{"compound": "RhPt₂Zn₆", "space_group": "C2/m", "method": "r2SCAN", "elastic constant C46 [GPa]": -4.5}